Simulation summary

We ran vdW-DF2 on CaTaVO6 (Cm) (remark: doubtful: the cell and its end members may not have kept one structure) and found that its energy of mixing from CaV2O6 and CaTa2O6 in the C2/m structure is 20.95 meV/atom.